{"formula": "monoclinic ordered Ta0.4Nb0.6Ru", "sg": "P2/m, No. 10", "case": "titanium substitutional on tantalum (Ti(Ta)), sublattice concentration 1/6", "xc": "hybrid DFT (HSE06)", "substitutional energy [eV]": -0.48}
{"formula": "rhombohedral Fe2CoNi2", "sg": "R-3m, No. 166", "case": "(10-11) surface, 8.5-Å-thick slab", "xc": "LDA (VWN)", "magnetic moment [μ_B/atom]": 1.63}
{"formula": "ZrW2O8", "sg": "P-3m1", "xc": "rVV10", "lowest optical-branch frequency at the BZ center (negative for an imaginary mode) [cm^-1]": 27.49}
{"formula": "Sc2PtPd", "case": "slab cut parallel to the (110) plane, thickness of about 9 Å, with substitution of the outermost Pd by Li", "xc": "DFT (r2SCAN)", "density of states N(E) averaged over approximately EF ± 0.2 eV [states/eV per atom]": 0.846}
{"formula": "trigonal GST-147", "case": "platinum substitutional on germanium (Pt(Ge)), sublattice concentration 1/4", "xc": "MACE-MPA-0 (machine-learned potential)", "remark": "doubtful: it includes the strain energy of another functional's geometry", "substitutional energy [eV]": 0.03}
{"formula": "trigonal Ba3FeBi2O9", "sg": "P-3m1, No. 164", "case": "neutral oxygen vacancy (V(O)) (next to 1 Fe), 30 atoms per supercell, pure elements as reference", "xc": "DFT (r2SCAN)", "energy of formation [eV]": 1.48}
{"formula": "tetragonal La4Rh", "sg": "I4_1/amd, No. 141", "case": "neutral rhodium vacancy (V(Rh)), 30 atoms per supercell", "xc": "DFT-PBEsol", "density of states N(E) averaged over approximately EF ± 0.4 eV [states/eV per atom]": 1.360}
{"formula": "cubic BaSrMgIn", "sg": "F-43m, No. 216", "xc": "DFT-PBEsol", "elastic tensor component C44 [GPa]": 24.48, "Voigt-Reuss-Hill Poisson ratio ν_VRH": 0.246, "isotropic aggregate VP [km/s]": 3.197, "speed of sound (shear waves, polycrystal) [km/s]": 1.855, "Debye temperature from elastic constants [K]": 187.1}
{"formula": "triclinic BiTeO4", "sg": "P1, No. 1", "case": "antimony substitutional on tellurium (Sb(Te)) (3-fold site), sublattice concentration 1/8", "xc": "DFT (r2SCAN)", "substitutional energy [eV]": 0.18}
{"formula": "cubic Ba2CaSeO6", "sg": "Fm-3m, No. 225", "case": "(110) surface, 8.7-Å-thick slab", "xc": "HISS+SOC", "calculated minimum direct band gap [eV]": 3.936}
{"formula": "hexagonal AuCoS2", "sg": "P6_3/mmc, No. 194", "xc": "SevenNet-l3i5 (machine-learned potential)", "mean atomic volume [A^3/atom]": 17.3}
{"formula": "Y2NiP", "sg": "Amm2", "case": "(010) surface, 11.6 Å film", "xc": "DFT-PBEsol", "work function [eV]": 3.62}